Crystal, Symmetry, Theory, "RPBE E_ads(H2O, molecular) [eV]"
In2Pd3P(010) surface, No. 63, RPBE, -0.24